tetragonal TaNi4P2 (tantalum nickel phosphide) (space group No. 136), (0 0 1)-oriented surface, 3.5 Å slab
functional: DFT-HSE06
remark: doubtful: it includes the strain energy of another functional's geometry
γ_surf: 2.04 J/m2

O'3-sodium nickelate, (1 0 0)-oriented surface, 7.5 Å slab
functional: DFT-r2SCAN
γ_surf: 1.27 J/m2